Within r2SCAN meta-GGA, orthorhombic lanthanum rhodate (Cmcm, no. 63) is found to have a mean net atomic charge of La from Bader analysis of 2.11 e, a mean net atomic charge of Rh from Bader analysis of 1.28 e and a mean net atomic charge of O from Bader analysis of -1.13 e.